AlGa3Sb3As (Pm) was studied in HSE06 hybrid DFT, where its formation energy per atom equals -0.29 eV/atom.
Within LAK, CuGeSb (P213) (remark: doubtful: it includes the strain energy of another functional's geometry) is found to have a formation energy per atom of 0.34 eV/atom.
Cd$_{2}$As$_{2}$O$_{7}$ (C2/c, #15) was studied in DFT (PBEsol), where its formation energy per atom equals -1.28 eV/atom.
Within DFT-LDA, Na$_{2}$Al$_{2}$Po$_{3}$Te (Fmm2, #42) is found to have a formation energy per atom of -0.53 eV/atom.
W$_{2}$Ni (Cmmm, #65) was studied in HSE06 hybrid DFT, where its formation energy per atom equals 0.29 eV/atom.
Within mBEEF, Au2In3Ag (R3m) (remark: doubtful: it includes the strain energy of another functional's geometry) is found to have a formation energy per atom of -0.30 eV/atom.
Within HSE06 hybrid DFT, AlPO$_{2}$S$_{2}$ (P1, #1) is found to have a formation energy per atom of -1.67 eV/atom.
Within DFT-LDA, B$_{3}$PSb$_{2}$ (P3m1, #156) is found to have a formation energy per atom of 0.22 eV/atom.